| Formula | Symmetry | Case | observed | Theory | Remark | Result |
|---|---|---|---|---|---|---|
| Ba2BiNbO6 | P4/mmm | - | - | GGA-PBE | - | average DOS within approximately ±0.2 eV of the Fermi level 0.124 states/eV per atom |
| FeAl2F9 | P-3m1 | +2% biaxial strain in the (0001) plane | - | DFT-LDA | - | largest on-site spin moment 4.314 μB |
| wurtzite ZnSe | P63mc | - | band gap = 2.8 eV (wurtzite, 0 K, direct) | GGA-PBE | - | calculated minimum vertical band gap 1.176 eV |
| CuAu-ordered InGaSb2 | P-4m2 | +2% uniaxial strain along [110] | - | PET-OMat-S (machine-learned potential) | without LO-TO splitting | highest-frequency Γ mode without LO–TO splitting 188 1/cm |